Computed values

NbRh [P2₁/m, monoclinic]
functional: r2SCAN meta-GGA
enthalpy of formation: -0.46 eV atom⁻¹

CdInPSe [R3m], (11-20) surface, 6.3 Å film
functional: r2SCAN+D4
electron affinity: 4.09 eV

Ba2Pd4SbBi3 [C222], Cd substituting for Pd (site 2 of 3), 1 in 12
functional: r2SCAN meta-GGA
remark: doubtful: it includes the strain energy of another functional's geometry
energy of substitution: 0.38 eV

Hf₄ZrS₈Te₂ [P3m1, trigonal], neutral S vacancy (site 4 of 8), 45 atoms/cell
functional: rev-vdW-DF2
DOS near E_F (about ±0.4 eV): 0.329 states/eV per atom

Ti₄ZnGe₇ [I4̄m2, tetragonal]
functional: HSE06 hybrid DFT
DOS near E_F (about ±0.4 eV): 0.309 states/eV per atom

CoPdNi₃ [Cm, monoclinic]
functional: PBEsol+DMFT
largest lasting magnetic moment of any d shell in the paramagnetic regime: 1.575 μB
largest instantaneous d-shell magnetic moment: 1.867 μB
effective mass enhancement: 3.384

La₃Cu₄P₄O₂ [I4/mmm, tetragonal], neutral P vacancy (5-fold site), 26-atom simulation cell, with respect to the elemental phases
functional: DFT (PBEsol)
formation energy: 1.70 eV

CaYPd4Al2 [P-6m2], (11-20) surface, 6.5 Å film
functional: HSE12s
remark: doubtful: it includes the strain energy of another functional's geometry
surface formation energy: 1.22 J/m²

Zn₄SSeTe₂ [Amm2, orthorhombic]
functional: HSE06 hybrid DFT
calculated E_gap: 1.93 eV

Cd4HgSeTe4 [Cm], neutral Te vacancy (next to 4 Cd), 30-atom cell, from the pure elements
functional: r2SCAN+D4+SOC
remark: doubtful: it includes the strain energy of another functional's geometry
formation energy: 2.97 eV

Ba₂Ag₂Al₂GaSn₃ [C2, monoclinic]
functional: DFT (PBEsol)
enthalpy of formation: -0.41 eV atom⁻¹

Fe₂PdPt₅ [I4/mmm, tetragonal]
functional: PBEsol+DMFT
remark: not the ground state
largest lasting magnetic moment of any d shell in the paramagnetic regime: 2.877 μB
largest instantaneous d-shell magnetic moment: 3.022 μB

Pt₃In₈Ga [Pm3̄m, cubic], Ni at the Pt position, 1/6 substitution
functional: HSE06 hybrid DFT
energy of substitution: 1.36 eV

Sn₄As₃S [Cmmm, orthorhombic], neutral As vacancy (site 1 of 2), 32-atom simulation cell, with respect to the elemental phases
functional: HSE06 hybrid DFT
remark: doubtful: it includes the strain energy of another functional's geometry
formation energy: 0.51 eV

HgAl₄Sb₄Te [Cm, monoclinic]
functional: N12
calculated E_gap: 0.86 eV

MoPt₅Cu₄ (101) [P4/mmm, tetragonal], d_slab = 5.4 Å
functional: MACE-MPA-0 (machine-learned potential)
surface formation energy: 1.71 J/m²

Ba₂WO₅ [Pnma, orthorhombic], Ce at the Ba position (site 1 of 2), 1/8 substitution
functional: r2SCANh
remark: doubtful
total magnetic moment per cell: 2 μB

Ir₂Cu₃Al₃ (112̄0) [P3m1, trigonal], d_slab = 8.3 Å
functional: r2SCAN meta-GGA
surface formation energy: 1.69 J/m²

Hf₄ZrS₅Se₅ [Cm, monoclinic], sheet, 1L nanosheet
functional: MACE-MPA-0+D3(BJ) (machine-learned potential)
enthalpy of formation: -1.43 eV atom⁻¹

Sc₃Cu₇Zn₂ [C2/m, monoclinic]
functional: HISS
DOS near E_F (about ±0.4 eV): 0.467 states/eV per atom

NbMnRuIr [F4̄3m, cubic], neutral antisite Nb on the Ru sublattice, 32-atom simulation cell, with respect to the elemental phases
functional: MACE-MPA-0 (machine-learned potential)
formation energy: 0.47 eV

Heusler HfNi₂Sn, Ta at the Hf position, 1/8 substitution
functional: r2SCAN meta-GGA
unit-cell parameter a: 6.218 Å
average distance from the dopant site to its 8 nearest neighbors: 2.596 Å
relative change in mean atomic volume: -0.454 %

Y₃Sn₇ (100) [Cmmm, orthorhombic], d_slab = 8.7 Å
functional: r2SCAN+SOC
remark: doubtful: it includes the strain energy of another functional's geometry
surface formation energy: 0.74 J/m²

Bi₂In₃SbTe₉, neutral Bi vacancy in a sheet, 30 atoms/cell
functional: r2SCAN meta-GGA
calculated max. energy gap near E_F: 0.215 eV
calculated highest occupied to lowest unoccupied eigenvalue gap: 0.000 eV

Sc₃GeS₂ [P3̄m1, trigonal], Bi at the Ge position, 1/4 substitution
functional: HSE06 hybrid DFT
DOS near E_F (about ±0.4 eV): 0.309 states/eV per atom

Ba₂ZnIn (110) [Fm3̄m, cubic], d_slab = 5.8 Å
functional: PET-MAD-S 1.6 (machine-learned potential)
surface formation energy: 0.44 J/m²

Cu₄Sn₃Bi [Pmm2, orthorhombic]
functional: vdW-DF-cx
calculated E_gap: 0.00 eV

Sc₅Pd₄Al (110) [P4/mmm, tetragonal], d_slab = 7.0 Å
functional: DFT (PBEsol)
surface formation energy: 1.37 J/m²

Ba2SI2 [C2/m]
functional: r2SCAN+D3(BJ)
volume: 42.8 Å^3/atom

TlHfSe2Cl [P21/m], (001) surface, 8.5 Å film
functional: r2SCAN meta-GGA
electron affinity: 4.41 eV

TaPd₃ (001) [Pmmn, orthorhombic], d_slab = 4.8 Å
functional: DFT (PBEsol)
work function Φ: 5.05 eV

Cd₄HgS₃Se₂ [R3m, rhombohedral]
functional: DFT (PBEsol)
frequency of the lowest Γ-point optical mode (negative values denote imaginary frequencies): 21.09 cm⁻¹